Calculated properties

With r²SCAN+rVV10 on r²SCAN geometries, we obtain for (0001) cleavage with Al replacing Ru atoms at the fracture plane in hexagonal Ru [P6₃/mmc] (3.95 Al atoms/nm² (1 per 4 primitive surface cells), charge-neutral supercell, cleaved between atomic layers 2.13 Å apart) (remark: not checked against measurements) a change in unrelaxed cleavage energy per Al atom with respect to the pristine crystal of -1.03 eV, a critical stress σ_c for rigid cleavage, estimated at the r²SCAN peak-stress opening of 38.3 GPa and a relative change in maximum cleavage stress with respect to the pristine crystal, estimated at the separation where the r²SCAN traction peaks of -8.7 %. With DFT-r2SCAN, we obtain for (111) cleavage with Al replacing Rh atoms at the fracture plane in cubic Rh [Fm3̄m] (4.0 Al atoms/nm² (1 per 4 primitive surface cells), charge-neutral supercell, cleaved between atomic layers 2.19 Å apart) (remark: not checked against measurements) a change in unrelaxed cleavage energy per Al atom with respect to the pristine crystal of -0.05 eV, a critical cleavage stress σ_c for rigid separation of 34.3 GPa and a relative change in cohesive strength (peak traction) vs. the pure crystal of -0.7 %.